Computed values

[HSE06] Pb4CdS5 [I4], (110) surface, 12.9 Å film: theoretical min. direct gap = 2.033 eV
[r2SCAN] ScRu2Ga2 [P4/mbm], Ge substituting for Ga, 1 in 12: unit-cell parameter a = 7.090 angstrom, lattice parameter c = 3.012 angstrom, average distance from the impurity site to the 11 nearest atoms = 2.685 angstrom, change in cell volume per atom = 0.088 %
[BEEF-vdW] intermetallic Mn2Fe9Co5 [P4/mmm]: near-Fermi-level density of states (DOS, window half-width ≈ 0.4 eV) = 0.815 states/eV per atom, spin polarization near E_F = 6.72 %, maximum spin magnetic moment on a single atom = 2.533 μB
[TM] ordered Cd0.2Hg0.4Zn0.4Te [P1], tin atom occupying a zinc lattice site (site 2 of 2), sublattice concentration 1/6 (remark: doubtful: it includes the strain energy of another functional's geometry): ΔE_sub = 0.80 eV
[PBEsol] intermetallic YCu2Al3 [P6/mmm], zinc atom occupying an aluminum lattice site, sublattice concentration 1/18: near-Fermi-level density of states (DOS, window half-width ≈ 0.4 eV) = 0.268 states/eV per atom
[PBEsol] HfGeSe4 [I41/a]: theoretical bandgap = 0.00 eV
[r2SCAN+D3(BJ)-ATM] intermetallic Zr4Zn2In5 [P2/m]: near-Fermi-level density of states (DOS, window half-width ≈ 0.4 eV) = 0.390 states/eV per atom
[r2SCAN] vacancy-ordered double perovskite Cs2SnBr6 [Fm-3m], (111) surface, 12.5 Å film: mean nearest-neighbour (NN) spacing = 2.893 angstrom, extent of the slab's atomic coordinates along the surface normal = 9.385 angstrom, shortest interatomic distance = 2.621 angstrom
[HISS] gold indium antimonide (Au7In6Sb2) [P-3m1], (10-10) slab, film 7.9 angstroms in thickness (remark: doubtful: it includes the strain energy of another functional's geometry): surface energy γ = 0.47 J/m2
[PET-OMat-S (machine-learned potential)] intermetallic AuAg4In [P3m1]: bulk modulus B_0 = 79 GPa
[r2SCAN] intermetallic MoPd2(001) [Cmcm], film 11.1 angstroms in thickness: near-Fermi-level density of states (DOS, window half-width ≈ 0.2 eV) = 0.774 states/eV per atom
[HSE06] tantalum tungsten molybdenum phosphide (Ta3W2Mo2P7) [P3m1]: near-Fermi-level density of states (DOS, window half-width ≈ 0.4 eV) = 0.283 states/eV per atom
[HSE06] Ta2SnTe6 [C2/m]: theoretical bandgap = 0.00 eV
[MACE-MPA-0 (machine-learned potential)] W5Ta2Mo2 [Immm]: E_form = -0.11 eV per atom
[r2SCAN] gamma-Mg2GeO4, palladium atom occupying a germanium lattice site, sublattice concentration 1/8: unit-cell parameter a = 8.293 angstrom, average distance from the impurity site to the 4 nearest atoms = 1.983 angstrom, change in cell volume per atom = 1.658 %
[MACE-MPA-0 (machine-learned potential)] intermetallic RuPt2CuAl2 [P-4m2], neutral aluminum self-interstitial, 24-atom cell, chemical potentials of the pure elements (remark: doubtful: it relaxed to a cell whose proportions differ from the given one's by over 8%): E_f = -3.10 eV